Computed values

We ran SCAN on Ca2ScCu4Ge3 (P-4m2) and found that its average DOS within approximately ±0.2 eV of the Fermi level is 0.395 states/eV per atom.

We ran PBE0 on CdSe (P42/mnm) (+3% biaxial strain in the (100) plane) and found that its calculated minimum direct band gap is 1.952 eV. Experimentally, unstrained CdSe (P63mc) has a band gap of 1.7 eV (bulk).